1. MoCo5RhGa (Pmmm): SevenNet-l3i5 (machine-learned potential) average volume per atom 12 Å³ per atom
2. Cd2Zn3Se3Te2 (R3m): DD-PBE0+SOC computed bandgap energy 0.6 eV
3. Li4Sr3SnGeN6 (Cm): SevenNet-0 (machine-learned potential) VRH shear modulus G 37.50 GPa, isotropic Young's modulus in the Voigt–Reuss–Hill (VRH) scheme 95.42 GPa, maximum zone-centre vibrational frequency of the computational cell 656.7 cm⁻¹, VRH Poisson's ratio 0.272, vL (polycrystal) 5.187 km/s, polycrystalline transverse sound velocity 2.901 km/s
4. LaIrGe2Si (I4mm, no. 107): MACE-MPA-0 (machine-learned potential) elastic stiffness constant C44 58.58 GPa, VRH Poisson's ratio 0.298, vL (polycrystal) 4.638 km/s, polycrystalline transverse sound velocity 2.490 km/s, Debye temperature (elastic) 307.7 K
5. Ni6FeSb (Cmmm): PET-OMat-S (machine-learned potential) ΔEf -0.1 eV/atom
6. B3NP2 (Imm2, no. 44), [010] axis strained uniaxially by -1.5%: r²SCAN elastic strain energy 3.603 meV atom⁻¹, uniaxial stress σ (positive in tension) -7.869 GPa
7. Ag3TiF7 (Cm, no. 8), constrained to the Ag3HfF7 lattice: r²SCAN computed bandgap energy 2.3 eV
8. InGaSbP (P4/nmm, no. 129): GGA-PBEsol average volume per atom 22 Å³ per atom
9. γ-MoC (P-6m2), +1% biaxial strain in the (10-10) plane: HSE lowest zone-center optical phonon frequency (negative if imaginary) 504.2 cm⁻¹
10. CaTiNi2 (P4/mmm, no. 123): GGA-PBEsol average volume per atom 16 Å³ per atom
11. L12 Ni3Co (Pm-3m): HSE (remark: without LO-TO splitting) ω_max(Γ) 297 cm⁻¹
12. InAl4P3Bi2 (R3m, no. 160): GGA-PBEsol lowest zone-center optical phonon frequency (negative if imaginary) 26.28 cm⁻¹, average κL at room temperature 8.543 W/m·K, κL perpendicular to c at room temperature 11.14 W/m·K, κl,avg (300 K, no isotope scattering) 8.546 W/m·K
13. YbMn2Sb2 (P-3m1, no. 164): HSE total magnetic moment per atom 0.0 Bohr magnetons per atom
14. InBi2Te (P-1, no. 2): PET-OMat-S (machine-learned potential) VRH shear modulus G 9.43 GPa, isotropic Young's modulus in the Voigt–Reuss–Hill (VRH) scheme 22.64 GPa, maximum zone-centre vibrational frequency of the computational cell 141.1 cm⁻¹, VRH Poisson's ratio 0.201, vL (polycrystal) 1.792 km/s, polycrystalline transverse sound velocity 1.097 km/s
15. ordered Sc0.5Al0.5N (I41/amd, no. 141), at 12 GPa: r²SCAN (remark: without LO-TO splitting) ω_max(Γ) 689 cm⁻¹
16. Rh2ZnGe (P4/mmm): AM05 average volume per atom 13 Å³ per atom
17. RuPt (P-6m2): LDA average volume per atom 14 Å³ per atom
18. BiGa3S2Te4 (R3m): rVV10 lowest zone-center optical phonon frequency (negative if imaginary) -68.50 cm⁻¹
19. MgAu2SiSSe3 (Cm, no. 8): GGA-PBEsol (remark: doubtful) harmonic average of the effective mass of holes over crystal directions 0.164 m₀
20. Mg2GaBiO6 (R3, no. 146), (10-10)-plane biaxial strain: -4.5%: GW (G₀W₀@HSE06) computed bandgap energy 3.7 eV
21. BaAlSiN3 (P21, no. 4): HSEsol computed smallest valence-to-conduction band gap at the same k-point 4.302 eV, harmonic average of the effective mass of holes over crystal directions 0.901 m₀, VRH shear modulus G 114.7 GPa, isotropic Young's modulus in the Voigt–Reuss–Hill (VRH) scheme 281.8 GPa, VRH Poisson's ratio 0.229, vL (polycrystal) 7.904 km/s
22. D019 WCo3, biaxially strained by -3% in the (0001) plane, cell otherwise fixed: PBEsol+DMFT max. long-lived d moment (PM state) 0.201 μ_B, highest instantaneous on-site magnetic moment of the d electrons 1.435 μ_B, quasi-particle mass in units of the bare band mass 1.464
23. Ga2AlPAs2 (P3m1, no. 156), (0001)-plane biaxial strain: -0.75%: WC computed bandgap energy 1.0 eV
24. HfIr2Zn (Fm-3m): LDA computed bandgap energy 0.0 eV
25. AgInSSe (Cc, no. 9): WC (remark: doubtful: it includes the strain energy of another functional's geometry) ΔEf -0.4 eV/atom
26. ordered ZnS0.5Te0.5 (R3m, no. 160), +3.6% shear, axes [0001] and [1-100]: PET-OMat-S (machine-learned potential) lowest zone-center optical phonon frequency (negative if imaginary) 33.99 cm⁻¹
27. Mg2Al2Te4Se (P-3m1), +0.5% uniaxial strain along [1-100]: r2SCAN+D3(BJ) lowest zone-center optical phonon frequency (negative if imaginary) 28.54 cm⁻¹
28. SrScPt2Ga4 (Amm2, no. 38): OFR2 (remark: doubtful: it includes the strain energy of another functional's geometry) ΔEf -0.8 eV/atom
29. P2Te2O7 (C2/m, no. 12): GGA-PBEsol (remark: doubtful) harmonic average of the effective mass of holes over crystal directions 1.492 m₀
30. LaLuTa2O8 (C2, no. 5): r2SCAN+D3(BJ) computed bandgap energy 4.6 eV
31. pyrochlore Lu2V2O7, at 3 GPa: HSE average volume per atom 11 Å³ per atom
32. gamma-nitrogen: PBEsol+D3 average volume per atom 19 Å³ per atom